Calculated properties

| Formula | Space group | System | Method | Remark | Result |
|---|---|---|---|---|---|
| reaction Ni(CH3N(CH3)CHCH(CH3)O)(dmap)* → Ni(dmap)* + CH3N(CH3)CHCH(CH3)O* on Ni/Si-terminated NiSi(111) | - | dmap: 1-dimethylamino-2-propoxide | r2SCAN+rVV10//rev-vdW-DF2 | the same calculation in rev-vdW-DF2 missed its lab check; the saddle has no imaginary mode on a rigid slab; the barrier may be too low, as DFT didn't follow the whole path | ETS − EIS, with the adsorbed reactant as initial state 0.32 eV |
| Si-O bond cleavage in SiH3-OH by HF in aqueous solution | - | 3 added explicit waters, c(etchant) = 1 mol/L, along the associative path | ωB97M-V/SMD//B3LYP-D4 | this method missed its lab check; no saddle was found, so a constrained structure stands in for it | E_elec(TS3, Si–O cleavage) − ΣE_elec(isolated reactants) -32.0 kJ mol⁻¹ |
| InP | F-43m | in uniaxial strain normal to (110), lateral lattice held | r2SCAN meta-GGA | - | true tensile stress at 18% strain 12.8 GPa; true tensile stress at 21% strain 13.4 GPa; true tensile stress at 24% strain 13.6 GPa; true tensile stress at 27% strain 13.5 GPa; true tensile stress at 30% strain 13.2 GPa |
| wurtzite ZnO | P63mc | Mo on Zn's site, in its lowest form at each charge | HSE06 hybrid DFT | not checked against measurements | Fermi level above EV at which the stable charge state changes between +3 and +2, for a hydrostatic volume change of -1.5% 1.009 eV; Fermi level above EV at which the stable charge state changes between +3 and +2, for a hydrostatic volume change of +1.5% 1.172 eV; defect level E(+3/+2) − Ev, (001) biaxial strain of -2% 0.970 eV; defect level E(+3/+2) − Ev, (001) biaxial strain of +2% 1.255 eV; CTL (+3/+2) from the valence band edge at -1% strain, [100] uniaxial loading, most favourable orientation 1.057 eV; CTL (+3/+2) from the valence band edge at +1% strain, [100] uniaxial loading, most favourable orientation 1.096 eV |
| the gas-phase dissociative ionization e⁻ + ZnH(NiPr2) → Zn(NiPr2) + H⁺ + 2 e⁻ | - | - | B2GP-PLYP-D3(BJ)//ωB97X-D3(BJ) | not checked against measurements | thermodynamic threshold energy at 0 K 17.00 eV |
| short-circuited SrVO3(001)/ZrO2(001)/SrVO3(001) capacitor with a polar Pca2_1 film and SrO-terminated electrodes | - | 8 cation planes thick, cubic perovskite SrVO3 strained to fit the film, abrupt single-domain model, polarization counted from cubic fluorite | PBEsol on r2SCAN+rVV10 geometries | the same calculation in HSE06 missed its lab check; the electrode is strained by up to 6.3%; sensitive to spin | conduction-band offset from the electrode Fermi level (P away from the interface) 1.34 eV; conduction-band offset from the electrode Fermi level (P toward the interface) 1.55 eV; hole barrier height for polarization directed away from the interface 2.50 eV; hole Schottky barrier height with polarization pointing toward the interface 2.29 eV |
| gaseous Co(CO)2(NO)(PH3)⁺ | - | doublet, cation of: dicarbonyl(nitrosyl)(phosphine)cobalt | ωB97X-D3(BJ) | - | zero-point vibrational energy 1.365 eV |
| low-density a-InGaZnO4 (ρ = 5.24 g/cm³) | - | O atom (bonded to 1 In, 2 Ga and 1 Zn at 1.85 to 2.36 Å), quenched structure 3, no defects | HSE06 on r2SCAN geometries | such values missed their lab check; a learned potential made the glass | NQCC C_Q for ¹⁷O -3.16 MHz |
| transition state of the gas-phase ligand exchange SiH3N(CH3)2 + Al(N(CH3)2)3 → SiH2(N(CH3)2)2 + AlH(N(CH3)2)2 | - | singlet reaction channel | ωB97X-D3(BJ) | - | d(Si–H) of the breaking bond 1.81 Å; Si-H Mayer bond order (breaking bond) 0.35; d(Al–N) of the breaking bond 2.53 Å; Al-N Mayer bond order (breaking bond) 0.22; r_Si–N (forming bond) 1.76 Å; Mayer bond index for the forming Si-N bond 0.99 |
| AlN (aluminum nitride) | - | antimony dopant on an aluminum site, charge state +2 | HSE06 hybrid DFT | - | on-site force constant of Sb along the softest direction 33.1 eV/Å²; middle eigenvalue of the on-site force-constant matrix of Sb 37.8 eV/Å²; on-site force constant of Sb along the stiffest direction 37.8 eV/Å² |
| amorphous Ga2O3 | - | O atom (bonded to 3 Ga; 3.17 Å from the defect) at an O vacancy (charge +2; the missing O was bonded to 3 Ga; nearest metals Ga at 1.7 Å, Ga at 2.0 Å, Ga at 2.0 Å, Ga at 3.0 Å and Ga at 3.5 Å) | LAK on r2SCAN geometries | such values missed their lab check; a learned potential made the glass; includes a lasting rearrangement of the glass | NQCC C_Q for ¹⁷O 4.64 MHz |
| hydroxylated (-111) face of monoclinic-phase HfO2 with singly coordinated OH at 2.3 nm⁻² and bridging OH at 2.3 nm⁻² | - | band of the bend of NH bonded to C and Hf (mixed with the skeletal bend at OH bonded to two Hf; the lower in wavenumber of 2 such; one mode per cell) at the reacting site after the step OH* + aniline → NHPh* + H2O, simulation cell of 1.3 nm² | r2SCAN+rVV10 | not checked against measurements; the product may have lower forms; less sure, as it couples to atoms that were held | IR intensity per cell with the field normal to the surface 37 km/mol |
| In-Zn-O in the amorphous phase (In:Zn at. ratio 1:3) | - | Zn atom (bonded to 3 O and 1 H; to 3 O without the defect; 1.65 Å from the defect) at interstitial H (charge -1; as H on metal; nearest metals Zn at 1.6 Å, Zn at 1.7 Å, In at 2.7 Å, Zn at 2.7 Å and In at 2.8 Å) | r2SCAN meta-GGA | such values missed their lab check; a learned potential made the glass; usually not the lowest form at this charge | C_Q(⁶⁷Zn) 18.7 MHz; quadrupolar asymmetry parameter ηQ 0.39 |
| CH2C(O)CHCCHC_ads on ruthenium (0001) | - | - | rev-vdW-DF2 | - | net adsorbate charge (Bader partitioning of the electron density) -1.39 e; ΔΦ upon adsorption (1 adsorbate per 1.02 nm²) -0.40 eV; upper end of the adsorbate's harmonic vibrational spectrum 3062 1/cm |
| gaseous SiF(NH2)2 | - | name: diamidofluorosilicon | ωB97M-V//ωB97X-D3(BJ) | - | E(cation, optimized) − E(cation, neutral geometry) -1.70 eV; negative-ion energy change on relaxing from the neutral's geometry -0.63 eV |
| wz-AlN:Mg,Zr with 16.7% Mg and 16.7% Zr as percentages of all cation sites | - | film orientation (0001), -2% biaxial strain, Al32Mg8Zr8N48 simulation cell, one quasi-random structure | DFT-LDA | the same calculation in r2SCAN+rVV10 missed its lab check | ε∞ (E ⊥ c) 5.33; high-frequency dielectric constant parallel to the c axis 5.57 |